HSE06 run on ScNi3Ga2 (P6_3/mmc), -1% uniaxial strain along [0001] finished: calculated E_gap = 0.00 eV